Computed values

Task: estimate the ωB97M-V//ωB97X-D3(BJ) result for the gas-phase dissociation HfOI⁻ → HfO⁻ + I (remark: not checked against measurements; includes a large, rough spin-orbit shift).
Answer: ΔE of dissociation at 0 K 4.16 eV

Task: estimate the ωB97M-V//ωB97X-D3(BJ) result for the gas-phase reaction WF3Cl⁻ → WF2Cl⁻ + F (remark: not checked against measurements).
Answer: ΔE of dissociation at 0 K 6.21 eV

Q: What does ωB97M-V//ωB97X-D3(BJ) give for the splitting of Rh(SiH3)(CO)4⁺ in vacuum into neutral Rh(CO)4 and the SiH3 cation (remark: not checked against measurements)?
A: The ΔE of dissociation at 0 K is 2.90 eV.

Q: What does ωB97M-V//ωB97X-D3(BJ) give for the gas-phase fragmentation of the loose ion–neutral complex CF3OCH3⁻ to H⁻ + CF3OCH2 (parent molecule: methyl trifluoromethyl ether) (remark: not checked against measurements)?
A: The ΔE of dissociation at 0 K is 3.97 eV.

Task: estimate the ωB97M-V//ωB97X-D3(BJ) result for the gas-phase dissociation Ge(SH)2⁻ → Ge(SH)⁻ + SH (remark: not checked against measurements).
Answer: ΔE of dissociation at 0 K 3.22 eV

Q: What does ωB97M-V//ωB97X-D3(BJ) give for the gas-phase dissociation SbH2(iPr)⁺ → SbH(iPr) + H⁺ (remark: not checked against measurements)?
A: The ΔE of dissociation at 0 K is 7.90 eV.

Q: What does ωB97M-V//ωB97X-D3(BJ) give for the gas-phase dissociation HfCl3(OiPr)⁻ → HfCl2(OiPr)⁻ + Cl (remark: not checked against measurements)?
A: The ΔE of dissociation at 0 K is 5.00 eV.

Q: What does ωB97M-V//ωB97X-D3(BJ) give for the gas-phase dissociation SiF2(NH2)⁻ → SiF(NH2)⁻ + F (remark: not checked against measurements)?
A: The ΔE of dissociation at 0 K is 6.57 eV.

Task: estimate the ωB97M-V//ωB97X-D3(BJ) result for loss of N2 from gas-phase W(CO)5(N2)⁺ to form W(CO)5⁺ (remark: not checked against measurements; far from the other functionals).
Answer: ΔE of dissociation at 0 K 1.07 eV

Task: estimate the ωB97M-V//ωB97X-D3(BJ) result for the gas-phase unimolecular decomposition of the SnHBr3 cation to SnHBr2 + Br⁺ (remark: not checked against measurements).
Answer: ΔE of dissociation at 0 K 4.68 eV

Q: What does ωB97M-V//ωB97X-D3(BJ) give for the dissociation of gas-phase InHBr⁺ into InBr⁺ and H (remark: not checked against measurements)?
A: The ΔE of dissociation at 0 K is 2.82 eV.

Task: estimate the ωB97M-V//ωB97X-D3(BJ) result for the gas-phase dissociation GeMe2(vinyl)⁻ → GeMe(vinyl)⁻ + CH3 (remark: not checked against measurements).
Answer: ΔE of dissociation at 0 K 2.60 eV

Q: What does ωB97M-V//ωB97X-D3(BJ) give for the gas-phase dissociation Ta(NEt2)⁻ → Ta⁻ + NEt2 (remark: not checked against measurements; an atom's spin-orbit lowering may be too small)?
A: The ΔE of dissociation at 0 K is 3.76 eV.

Task: estimate the ωB97M-V//ωB97X-D3(BJ) result for bond cleavage in isolated InH2(PH3)⁻ giving InH2⁻ + PH3 (remark: not checked against measurements).
Answer: ΔE of dissociation at 0 K 0.16 eV

Q: What does ωB97M-V//ωB97X-D3(BJ) give for the separation of Zr(NH2)⁺ into Zr⁺ and NH2 fragments in vacuum (remark: not checked against measurements; an atom's spin-orbit lowering may be too small)?
A: The ΔE of dissociation at 0 K is 4.46 eV.

Task: estimate the ωB97M-V//ωB97X-D3(BJ) result for the gas-phase reaction CF2ClI⁻ → CF2Cl⁻ + I (remark: not checked against measurements).
Answer: ΔE of dissociation at 0 K 1.36 eV

Task: estimate the ωB97M-V//ωB97X-D3(BJ) result for the gas-phase dissociation InMe(NCO)⁻ → In(NCO)⁻ + CH3 (remark: not checked against measurements).
Answer: ΔE of dissociation at 0 K 2.29 eV

Task: estimate the ωB97M-V//ωB97X-D3(BJ) result for the gas-phase dissociation NiCp(OH)⁻ → Ni(OH)⁻ + Cp (remark: not checked against measurements; the double hybrid and the other functionals disagree; a ground state's spin is unsure).
Answer: ΔE of dissociation at 0 K 3.51 eV

Q: What does ωB97M-V//ωB97X-D3(BJ) give for the gas-phase dissociation CuCl(NMe3)⁻ → Cu(NMe3) + Cl⁻ (remark: not checked against measurements; the ion is at best metastable; a dipole-bound anion wouldn't show in this basis)?
A: The ΔE of dissociation at 0 K is 0.99 eV.

Q: What does ωB97M-V//ωB97X-D3(BJ) give for the breakup of the free negative ion SeO(OH)⁻ into Se(OH) and O⁻ fragments (remark: not checked against measurements)?
A: The ΔE of dissociation at 0 K is 3.99 eV.

Q: What does ωB97M-V//ωB97X-D3(BJ) give for the gas-phase reaction MoF3Cl2⁻ → MoF2Cl2⁻ + F (remark: not checked against measurements)?
A: The ΔE of dissociation at 0 K is 4.70 eV.

Q: What does ωB97M-V//ωB97X-D3(BJ) give for the splitting of TaF2(NH2)⁺ in vacuum into neutral TaF2 and the NH2 cation (remark: not checked against measurements; a ground state's spin is unsure)?
A: The ΔE of dissociation at 0 K is 8.55 eV.

Task: estimate the ωB97M-V//ωB97X-D3(BJ) result for the gas-phase dissociation InCl3(NHMe2)⁻ → InCl2(NHMe2)⁻ + Cl (remark: not checked against measurements).
Answer: ΔE of dissociation at 0 K 2.80 eV

Task: estimate the ωB97M-V//ωB97X-D3(BJ) result for the gas-phase reaction MoOCl(OH)⁻ → MoO(OH)⁻ + Cl (remark: not checked against measurements).
Answer: ΔE of dissociation at 0 K 4.97 eV